Computed values

r2SCAN meta-GGA gives CaLaMgSn in F-43m an imaginary part of the interband dielectric function at 0.5 eV of 13, an imaginary part of the interband dielectric function at 0.75 eV of 17, an imaginary part of the interband dielectric function at 1 eV of 17, an imaginary part of the interband dielectric function at 1.25 eV of 24, an imaginary part of the interband dielectric function at 1.5 eV of 25 and an imaginary part of the interband dielectric function at 2 eV of 18.

r2SCAN meta-GGA gives Y<sub>3</sub>Pd<sub>8</sub>Zn in R3m an imaginary part of the interband dielectric function at 3 eV of 11 and an imaginary part of the interband dielectric function at 5 eV of 6.9.

r2SCAN meta-GGA gives Sc<sub>5</sub>Mg<sub>2</sub>Pd<sub>2</sub>In in P4/mbm an imaginary part of the interband dielectric function at 3 eV of 8.6 and an imaginary part of the interband dielectric function at 5 eV of 11.

r2SCAN meta-GGA gives LaPt<sub>2</sub>In<sub>7</sub> in I4/mmm an imaginary part of the interband dielectric function at 0.5 eV of 54, an imaginary part of the interband dielectric function at 0.75 eV of 38, an imaginary part of the interband dielectric function at 1 eV of 35, an imaginary part of the interband dielectric function at 1.25 eV of 33, an imaginary part of the interband dielectric function at 1.5 eV of 30 and an imaginary part of the interband dielectric function at 2 eV of 18.

r2SCAN meta-GGA gives Ag<sub>3</sub>ZnGa<sub>7</sub> in C2/m an imaginary part of the interband dielectric function at 3 eV of 10 and an imaginary part of the interband dielectric function at 5 eV of 3.6.

r2SCAN meta-GGA predicts that Sc<sub>3</sub>NiRu<sub>2</sub>Ga<sub>3</sub> in P-62m has an imaginary part of the interband dielectric function at 3 eV of 15 and an imaginary part of the interband dielectric function at 5 eV of 9.0.

r2SCAN meta-GGA predicts that Ta<sub>3</sub>Ni<sub>4</sub> in I4/mmm has an imaginary part of the interband dielectric function at 0.5 eV of 26, an imaginary part of the interband dielectric function at 0.75 eV of 29, an imaginary part of the interband dielectric function at 1 eV of 25, an imaginary part of the interband dielectric function at 1.25 eV of 19, an imaginary part of the interband dielectric function at 1.5 eV of 20 and an imaginary part of the interband dielectric function at 2 eV of 25.

r2SCAN meta-GGA predicts that Sr<sub>3</sub>PtIn<sub>3</sub>Ge<sub>2</sub> in P-62m has an imaginary part of the interband dielectric function at 3 eV of 14 and an imaginary part of the interband dielectric function at 5 eV of 5.3.

r2SCAN meta-GGA gives YScHf<sub>2</sub>P<sub>4</sub> in P2/m an imaginary part of the interband dielectric function at 0.5 eV of 10, an imaginary part of the interband dielectric function at 0.75 eV of 8.0, an imaginary part of the interband dielectric function at 1 eV of 5.6, an imaginary part of the interband dielectric function at 1.25 eV of 5.2, an imaginary part of the interband dielectric function at 1.5 eV of 5.8 and an imaginary part of the interband dielectric function at 2 eV of 7.0.

r2SCAN meta-GGA predicts that Pt<sub>5</sub>Ge<sub>2</sub> in P4/mmm has an imaginary part of the interband dielectric function at 0.5 eV of 8.5, an imaginary part of the interband dielectric function at 0.75 eV of 12, an imaginary part of the interband dielectric function at 1 eV of 21, an imaginary part of the interband dielectric function at 1.25 eV of 41, an imaginary part of the interband dielectric function at 1.5 eV of 47 and an imaginary part of the interband dielectric function at 2 eV of 47.

r2SCAN meta-GGA predicts that Ba<sub>2</sub>AgIn<sub>3</sub>Ge<sub>4</sub> in P-4m2 has an imaginary part of the interband dielectric function at 0.5 eV of 41, an imaginary part of the interband dielectric function at 0.75 eV of 27, an imaginary part of the interband dielectric function at 1 eV of 15, an imaginary part of the interband dielectric function at 1.25 eV of 14, an imaginary part of the interband dielectric function at 1.5 eV of 20 and an imaginary part of the interband dielectric function at 2 eV of 23.

r2SCAN meta-GGA gives Y2MgZn2 in Cmmm an imaginary part of the interband dielectric function at 3 eV of 7.2 and an imaginary part of the interband dielectric function at 5 eV of 6.4.

r2SCAN meta-GGA predicts that La<sub>3</sub>Mg<sub>4</sub> in I4/mmm has an imaginary part of the interband dielectric function at 3 eV of 7.7 and an imaginary part of the interband dielectric function at 5 eV of 3.0.

r2SCAN meta-GGA predicts that barium hafnium iridium oxide (Ba₂HfIrO₆) in Fm3̄m, cubic has an imaginary part of the interband dielectric function at 3 eV of 1.6 and an imaginary part of the interband dielectric function at 5 eV of 4.1.

r2SCAN meta-GGA predicts that Sc<sub>3</sub>MgZn<sub>8</sub> in P3m1 has an imaginary part of the interband dielectric function at 3 eV of 10 and an imaginary part of the interband dielectric function at 5 eV of 11.

r2SCAN+rVV10 gives NiTiTe2 in Pmna an imaginary part of the interband dielectric function at 3 eV of 13 and an imaginary part of the interband dielectric function at 5 eV of 7.6.

r2SCAN meta-GGA predicts that Nb<sub>6</sub>MnAl<sub>2</sub> in P-62m has an imaginary part of the interband dielectric function at 3 eV of 19 and an imaginary part of the interband dielectric function at 5 eV of 12.

r2SCAN meta-GGA predicts that V<sub>4</sub>Ru<sub>5</sub>In in P4/mmm has an imaginary part of the interband dielectric function at 3 eV of 30 and an imaginary part of the interband dielectric function at 5 eV of 11.

r2SCAN meta-GGA gives LaSc2O4 in Cmcm an imaginary part of the interband dielectric function at 3 eV of 0.60 and an imaginary part of the interband dielectric function at 5 eV of 0.34.

r2SCAN meta-GGA gives SrPtZnSi<sub>2</sub> in I-4m2 an imaginary part of the interband dielectric function at 0.5 eV of 28, an imaginary part of the interband dielectric function at 0.75 eV of 28, an imaginary part of the interband dielectric function at 1 eV of 24, an imaginary part of the interband dielectric function at 1.25 eV of 16, an imaginary part of the interband dielectric function at 1.5 eV of 8.5 and an imaginary part of the interband dielectric function at 2 eV of 9.4.

r2SCAN meta-GGA gives Sr<sub>2</sub>Mg<sub>4</sub>Au<sub>3</sub>In in P-4m2 an imaginary part of the interband dielectric function at 0.5 eV of 62, an imaginary part of the interband dielectric function at 0.75 eV of 47, an imaginary part of the interband dielectric function at 1 eV of 39, an imaginary part of the interband dielectric function at 1.25 eV of 25, an imaginary part of the interband dielectric function at 1.5 eV of 22 and an imaginary part of the interband dielectric function at 2 eV of 10.

r2SCAN meta-GGA predicts that ZrNbAl<sub>4</sub> in F-43m has an imaginary part of the interband dielectric function at 0.5 eV of 80, an imaginary part of the interband dielectric function at 0.75 eV of 37, an imaginary part of the interband dielectric function at 1 eV of 28, an imaginary part of the interband dielectric function at 1.25 eV of 21, an imaginary part of the interband dielectric function at 1.5 eV of 20 and an imaginary part of the interband dielectric function at 2 eV of 25.

r2SCAN meta-GGA predicts that Zr5Bi3P in P63/mcm has an imaginary part of the interband dielectric function at 0.5 eV of 57, an imaginary part of the interband dielectric function at 0.75 eV of 40, an imaginary part of the interband dielectric function at 1 eV of 35, an imaginary part of the interband dielectric function at 1.25 eV of 38, an imaginary part of the interband dielectric function at 1.5 eV of 31 and an imaginary part of the interband dielectric function at 2 eV of 21.

r2SCAN meta-GGA predicts that Mg<sub>3</sub>PdAg in Cmcm has an imaginary part of the interband dielectric function at 3 eV of 7.3 and an imaginary part of the interband dielectric function at 5 eV of 2.4.

r2SCAN meta-GGA predicts that LaPt<sub>2</sub>Al<sub>5</sub> in Immm has an imaginary part of the interband dielectric function at 3 eV of 14 and an imaginary part of the interband dielectric function at 5 eV of 8.0.

r2SCAN meta-GGA gives HfNbIn<sub>2</sub> in P4/mmm an imaginary part of the interband dielectric function at 3 eV of 14 and an imaginary part of the interband dielectric function at 5 eV of 12.

r2SCAN meta-GGA predicts that Zr<sub>4</sub>CuZn in P4/mcc has an imaginary part of the interband dielectric function at 0.5 eV of 100, an imaginary part of the interband dielectric function at 0.75 eV of 62, an imaginary part of the interband dielectric function at 1 eV of 49, an imaginary part of the interband dielectric function at 1.25 eV of 44, an imaginary part of the interband dielectric function at 1.5 eV of 33 and an imaginary part of the interband dielectric function at 2 eV of 18.

r2SCAN+rVV10 gives CsKAu2Te2 in P-3m1 an imaginary part of the interband dielectric function at 0.5 eV of 14, an imaginary part of the interband dielectric function at 0.75 eV of 7.8, an imaginary part of the interband dielectric function at 1 eV of 5.7, an imaginary part of the interband dielectric function at 1.25 eV of 4.5, an imaginary part of the interband dielectric function at 1.5 eV of 3.9 and an imaginary part of the interband dielectric function at 2 eV of 3.4.

r2SCAN meta-GGA predicts that ZrCoIrGa in F-43m has an imaginary part of the interband dielectric function at 0.5 eV of 36, an imaginary part of the interband dielectric function at 0.75 eV of 31, an imaginary part of the interband dielectric function at 1 eV of 15, an imaginary part of the interband dielectric function at 1.25 eV of 10, an imaginary part of the interband dielectric function at 1.5 eV of 14 and an imaginary part of the interband dielectric function at 2 eV of 12.

r2SCAN meta-GGA gives BaPdIn<sub>2</sub>Ge in I4mm an imaginary part of the interband dielectric function at 3 eV of 11 and an imaginary part of the interband dielectric function at 5 eV of 5.9.

r2SCAN meta-GGA predicts that YCo<sub>4</sub>Ga in F-43m has an imaginary part of the interband dielectric function at 0.5 eV of 97, an imaginary part of the interband dielectric function at 0.75 eV of 65, an imaginary part of the interband dielectric function at 1 eV of 32, an imaginary part of the interband dielectric function at 1.25 eV of 23, an imaginary part of the interband dielectric function at 1.5 eV of 22 and an imaginary part of the interband dielectric function at 2 eV of 25.

r2SCAN meta-GGA gives LaCu<sub>2</sub>ZnAl in I-4m2 an imaginary part of the interband dielectric function at 3 eV of 8.4 and an imaginary part of the interband dielectric function at 5 eV of 6.8.